| Crystal | Space group | Case | Functional | Remark | γ$_{surf}$ [J/m^2] |
|---|---|---|---|---|---|
| Ca$_7$Ge$_3$N$_2$ | #65 | (021) slab | r2SCAN meta-GGA | - | 0.90 |
| Ti$_3$Mo$_3$B$_4$ | #38 | (102) slab | r2SCAN meta-GGA | - | 3.23 |
| chromium dinitride | #194 | (20$\bar{2}$1) slab, spin-paired calculation | r2SCAN meta-GGA | - | 2.93 |
| Bi$_2$(SO$_3$)$_2$(SO$_4$) | #15 | (110) slab | r2SCAN meta-GGA | - | 0.26 |
| Ca$_2$ZnSn$_3$ | #194 | (0001) slab | r2SCAN meta-GGA | - | 0.74 |
| BaIr$_2$In$_3$ | #191 | (10$\bar{1}$0) slab | r²SCAN+rVV10 | perhaps lowered by a distortion | 0.93 |
| TlBi$_2$F$_7$ | #14 | (110) slab | r²SCAN+rVV10 | perhaps lowered by a distortion | 0.34 |
| silicon monoselenide | #62 | (101) slab | r²SCAN+rVV10 | - | 0.15 |